DFT results

compound, case, theory, remark, result
a free-standing (001) film of 6 cation layers cut from tetragonal (P42/nmc) ZrO2, "indexed on a 3.6 × 3.6 × 5.2 Å cell, with 2 × (O added as a peroxide) on each face per 26 Å² cell", HSE06 on r²SCAN+rVV10 geometries, not checked against measurements; the bare film is only metastable, "chemisorption energy per O from O₂ as a peroxo species on the bare film (negative when favoured) 0.570 eV; Δ(E_vac − E_VBM) relative to the bare film (bulk VBM, mean of the two faces) 0.27 eV"
unsupported (001) nanosheet comprising 4 cationic layers of t-Hf₀.₅Zr₀.₅O₂ (P42/nmc), "alternating Hf/Zr planes, 2 F substituting for each of 2 O per 26 Å² per side, indexed to a 3.6 × 3.6 × 5.2 Å cell", one-shot HSE06 on r²SCAN+rVV10 orbitals and geometries, "not checked against measurements; the film left that phase as it relaxed, and what it became depends on the search; the bare film is only metastable", "total-energy change per oxygen atom of the bare film replaced by 2 F, with uptake of HF and release of H₂O (exothermic if negative) -2.131 eV"
"slab model of the orthorhombic Pca21 HfO₂ (010) surface (free-standing, 6 cation layers)", "c-axis polarization, 2 HF added to each side of the slab, in-plane cell area 26 Å²", LDA on r²SCAN+rVV10 geometries, not checked against measurements; the bare film is only metastable, adsorption energy per HF relative to the bare film (negative if favorable) -2.635 eV